At the GGA-PBE level, ordered PbHf0.5Zr0.5O3 (space group R3m, No. 160) (at 3 GPa) shows a calculated VBM–CBM gap of 3.02 eV.
According to PBE+D3(BJ), Bi2SbTe3 (space group P3m1, No. 156) has a lattice parameter a of 4.373 Å, a lattice parameter c of 23.68 Å, a volumetric mass density of 7.814 g/cm³ and a mean distance to the closest neighbouring atom of 3.070 Å.
According to GGA-PBE, cubic lanthanum aluminate (space group Pm-3m, No. 221) (-3% uniaxial strain along [110]) has a volumetric mass density of 6.481 g/cm³, a mean distance to the closest neighbouring atom of 2.041 Å, a shortest center-to-vertex distance in the Al coordination polyhedron of 1.885 Å, a longest Al–X distance (X = first-shell neighbor) of 1.930 Å and a mean lateral strain ε_lat of 0.698 %. In experiments on unstrained LaAlO3 (pseudocubic perovskite, R-3c), the density is 6.51 g/cm³ (single crystal, 298 K).
According to RPBE, BaSrP4O12 (space group P2/m) (remark: doubtful: it includes the strain energy of another functional's geometry) has a formation energy per atom of -2.09 eV per atom.
According to PBE+D3(BJ), InSbSe2Te (space group R3m, No. 160) (on the lattice of BiSbSe2Te) has a lowest zone-centre optic mode frequency (negative when imaginary) of 37.41 cm^-1.
At the GGA-PBE level, GeSi2O6 (space group C2, No. 5) (+2.4% uniaxial strain along [100]) shows a longest Si–X distance (X = first-shell neighbor) of 1.637 Å and a mean lateral strain ε_lat of -0.444 %.
According to revPBE, vanadium dioxide (space group I4/mmm, No. 139) has a density of states N(E) averaged over approximately E_F ± 0.4 eV of 0.423 states/eV per atom, a spin polarization around the Fermi energy of 71.31 % and a maximum site-projected spin moment of 1.010 μ_B.
According to GW (G0W0@PBE), ordered Si0.5Ge0.5 (space group P3m1, No. 156) has a calculated VBM–CBM gap of 0.84 eV. As measured, Si0.5Ge0.5 (alloy, amorphous) has an optical gap of 1.45 eV (film, hydrogenated a-Si,Ge:H, about 50 at.% Ge, glow discharge, Tauc plot).